alpha-AgSO4 in C2/c | r²SCAN+rVV10 | maximum local magnetic moment 0.43 Bohr magnetons | saturation magnetisation μ_0M_s 0.00 T | energy advantage of parallel spin alignment over the best alternative arrangement -55 meV per magnetic atom
Fe3CoAl4 in No. 123 | r²SCAN | maximum local magnetic moment 2.18 Bohr magnetons | saturation magnetisation μ_0M_s 0.00 T | magnitude of the spin polarisation of the Fermi-level density of states 0.00 % | energy advantage of parallel spin alignment over the best alternative arrangement -48 meV per magnetic atom
Sc6Co2Al in No. 71 | r²SCAN (remark: the magnetic order is undecided) | maximum local magnetic moment 0.33 Bohr magnetons | saturation magnetisation μ_0M_s 0.00 T | magnitude of the spin polarisation of the Fermi-level density of states 0.00 % | energy advantage of parallel spin alignment over the best alternative arrangement -1 meV per magnetic atom
Mn2CoPb3 in No. 65 | r²SCAN | maximum local magnetic moment 3.91 Bohr magnetons | saturation magnetisation μ_0M_s 0.82 T | magnitude of the spin polarisation of the Fermi-level density of states 7 % | energy advantage of parallel spin alignment over the best alternative arrangement 43 meV per magnetic atom